DFT results

According to PBE0-D4//rev-vdW-DF2, solid Nd(C12H22NO2)3 (C12H22NO2 has SMILES CCC(C=C([O-])C(C)(C)C)=NCCOC) (molecular crystal, space group P-1, 2 formula units per primitive cell) (remark: the same calculation in rev-vdW-DF2 missed its lab check on differences between like compounds) has an enthalpy change on sublimation at 298 K of 147.0 kJ/mol. At the PBE0-D4//rev-vdW-DF2 level, the sublimation Ga2(C7H17N2O)2(Me)4(s) → Ga2(C7H17N2O)2(Me)4(g) (C7H17N2O has SMILES CN(C)CC([O-])CN(C)C) (molecular crystal, space group P-1, 1 formula unit per primitive cell, hypothetical packing copied from the In analogue, an ordered model of a disordered crystal) (remark: the same calculation in rev-vdW-DF2 missed its lab check on differences between like compounds) shows an enthalpy change on sublimation at 298 K of 114.4 kJ/mol.